Simulation summary

## AlGaN₃Sc (space group P3m1, No. 156)
mBJ results
electron effective mass: 0.62 m_e

## Ga₂Ge₃InLa₃Y₃ (space group C2, No. 5), (001) plane strained biaxially by -1.5%
r2SCAN results
calculated band gap: 0.00 eV

## CaLa₃ (space group P6̄m2, No. 187)
PBEsol results
volume: 35.9 Å³/atom

## AlGa₂PSb₂ (space group I4̄m2, No. 119)
HSE06 results
calculated smallest direct gap: 1.260 eV
hole mass (harmonic mean over directions): 0.164 m_e

## ordered In₀.₅Ga₀.₅S₀.₅Se₀.₅ (space group R3m, No. 160)
r2SCAN+D4 results
electron effective mass: 0.17 m_e

## wurtzite MgS (space group P63mc)
DSH results
calculated band gap: 5.47 eV

## Cl₂FPb (space group I4/mmm, No. 139)
PET-MAD-S 1.6 (machine-learned potential) results
remark: doubtful: the cell and its end members may not have kept one structure
energy of mixing from PbF3 and PbCl3 in the Fm-3m structure: -2.611 meV/atom

## AlBa₂InO₅ (space group Fmm2, No. 42)
HSE06 results
calculated band gap: 3.27 eV

## Ag₂CuMg (space group I4/mmm, No. 139), (110) plane strained biaxially by -1.2%
PBEsol results
density of states within about 0.2 eV of the Fermi level: 0.293 states/eV per atom
mean Fermi velocity: 12.02 10⁵ m/s
energy relative to the unstrained cell: 2.050 meV/atom
mean in-plane stress, positive in tension: -1.819 GPa

## CrN₂ (space group P6₃/mmc, No. 194)
optB88-vdW+U results
lowest optical phonon at the zone centre (negative if imaginary): 214.7 cm⁻¹

## AgBiBr₆Li₂ (space group R3, No. 146)
r2SCAN results
remark: doubtful
electron effective mass: 0.68 m_e

## Cu₈Ir (space group I4/mmm, No. 139), -0.75% uniaxial deformation along [110]
HSE06 results
volume: 12.2 Å³/atom

## CaMgPSbSr (space group Cmc2₁, No. 36)
r2SCAN results
electron effective mass: 0.34 m_e

## Sc3AgIn2 (space group P4/mmm)
HSE06 results
calculated band gap: 0.00 eV

## BaCaMgTe3 (space group Cmcm), -1.5% biaxial strain in the (100) plane
r2SCAN results
energy relative to the unstrained cell: 2.309 meV/atom
mean in-plane stress, positive in tension: -0.723 GPa

## HfO₈SiSn₂ (space group Cmm2, No. 35)
r2SCAN results
calculated smallest direct gap: 2.792 eV